Simulation summary

Task: estimate the DFT (r2SCAN) result for tetragonal Pt₂VNb (space group P4/mmm, No. 123).
Answer: nearest neighbours (Nb–V) 2.74 Å and nearest neighbours (Pt–Pt) 2.74 Å

Task: estimate the DFT (r2SCAN) result for orthorhombic Nb-W-Ir compound Nb$_6$WIr (space group Amm2).
Answer: volume 17.1 Å³/atom